HISS predicts that Cl-doped amorphous Ga-Zn-O (one Cl_O, Ga:Zn = 1:5) (average over sites) (remark: a learned potential made the glass; not checked against measurements) has a reaction energy of filling the O vacancy (negative if favourable) (from ½Cl2, charge 0 when empty and +1 when filled, Fermi level at the conduction band minimum) of -1.76 eV.
HSE06 (relaxed in HSE06) gives Cl-doped amorphous Ga-Zn-O (one Cl_O, Ga:Zn = 1:2) (average over sites) (remark: a learned potential made the glass; not checked against measurements) a reaction energy of filling the O vacancy (negative if favourable) (from ½Cl2, charge 0 when empty and +1 when filled, Fermi level at the conduction band minimum) of -1.60 eV and a reaction energy of filling the O vacancy (negative if favourable) (from ½Cl2, charge +2 when empty and +1 when filled, Fermi level at the conduction band minimum) of -2.52 eV.
r2SCAN gives N-doped amorphous In-Ga-O (one N_O, In:Ga = 1:5) (average over sites) (remark: a learned potential made the glass; not checked against measurements, and a related check on crystals missed; the sites that gave a value needn't be typical) a reaction energy of filling the O vacancy (negative if favourable) (from ½N2, charge +2 when empty and -1 when filled, Fermi level at the conduction band minimum) of -0.82 eV.
DD-PBE0 predicts that Cl-doped amorphous In-Ga-O (one Cl_O, In:Ga = 2:1) (O site, d(O–Ga) = 1.87, 1.89 Å and d(O–In) = 2.41, 2.47 Å in the pristine structure) (remark: a learned potential made the glass; not checked against measurements; one site in one model; includes a lasting rearrangement of the glass) has a reaction energy of filling the O vacancy (negative if favourable) (from ½Cl2, charge 0 when empty and +1 when filled, Fermi level at the conduction band minimum) of -1.89 eV and a reaction energy of filling the O vacancy (negative if favourable) (from ½Cl2, charge +2 when empty and +1 when filled, Fermi level at the conduction band minimum) of -1.98 eV.